DFT results

amorphous InGaZnO4, O atom (bonded to 3 Ga; 3.66 Å from the defect) at an O vacancy holding one H (charge +1; as H on metal; the missing O was bonded to 1 In, 2 Ga and 1 Zn; nearest metals Ga at 1.8 Å, Zn at 2.1 Å, In at 2.3 Å, Ga at 2.3 Å and Ga at 3.4 Å)
functional: r²SCAN
remark: such values missed their lab check; a learned potential made the glass
nuclear quadrupole coupling constant C_Q of ¹⁷O: 4.93 MHz
electric field gradient asymmetry parameter: 0.50